DFT (r2SCAN) predicts that substitutional Pt adjacent to the H interstitial (Pt_Si–Hᵢ) in diamond cubic elemental silicon (charge 0, Cs symmetry, local vibrational mode: the 2nd highest of 3, a bend or wag of H across its bond to Pt) has a harmonic frequency shift Δω for ³⁰Si substituting for ²⁸Si at one neighbouring silicon site of -1.1 1/cm. DFT (r2SCAN) predicts that C on Si's site next to Mg on Si's site in beta-Si3N4 in P63/m (charge -1, C1 symmetry, local vibrational mode: the highest of 3 found about its light atoms, mainly a stretch of N-C) (remark: further local modes may be missing) has a ¹²C→¹³C isotope shift of the harmonic frequency for the defect's C atom of -32.5 1/cm and a harmonic ¹⁴N → ¹⁵N isotope shift for an N atom 1.32 Å from the defect C atom of -16.9 1/cm.